DFT-PBEsol predicts that AuNa2(101) surface in I4/mcm (4.3-Å-thick slab) has a work function Φ of 2.86 eV.
DFT-PBEsol gives Hf3AsPS3 in P-6 (remark: doubtful: the cell and its end members may not have kept one structure) an enthalpy of mixing ΔH_mix from the P-62m end members Hf3As2S3 and Hf3P2S3 of -2.186 meV per atom.